Computed values

- aqueous-phase transformation of the distorted octahedral complex [TiF₃(OH)(H₂O)₂] into the trigonal bipyramidal complex [TiF₃(OH)(H₂O)] (both singlets), balanced by liquid water: ωB97M-V/SMD//B3LYP-D4 with no outer waters (remark: not checked against measurements) standard free energy change ΔG° at 25 °C 13.7 kJ mol⁻¹